We ran r²SCAN on Sr2ZnGe2O7 (P-421m) (metal: Ag, role: anode) and found that its silver storage capacity with a lower cutoff voltage of 0.05 V is 0 mAh/g.